Compound	System	Theory	Distance between C and its nearest neighbor Al in the +1 charge state [Å]	Distance between C and its nearest neighbor Al in the 0 charge state [Å]	Distance between C and its nearest neighbor Al in the -1 charge state [Å]	Distance between C and its nearest neighbor Al in the -2 charge state [Å]
cubic AlSb	C at an interstitial site ($\mathrm{C_{i}}$)	HSE06	1.95	1.93	1.95	1.91